DFT results

| compound | case | theory | remark | log₁₀ of the uptake selectivity ratio, TaN(100) over SiO2, at 150 °C | log₁₀ of the uptake selectivity ratio, TaN(100) over SiO2, at 250 °C | log₁₀ of the uptake selectivity ratio, TaN(100) over SiO2, at 350 °C |
|---|---|---|---|---|---|---|
| bare cubic TaN(100), distorted versus amorphous SiO2 with 4.1 OH per nm² | initial uptake of Hf(NO3)4 with no inhibitor, precursor at 10 Pa | transition-state theory on rev-vdW-DF2//r2SCAN+rVV10 (no better than guessing on published processes) | this method missed its lab check on sticking probabilities; first steps on ideal surfaces, not a film's selectivity; one patch of a glass that a learned potential made; the slab has a lower form; this approach missed its lab check on selectivity; uptake on TaN(100) may be too high | 4.7 | 5.0 | 5.2 |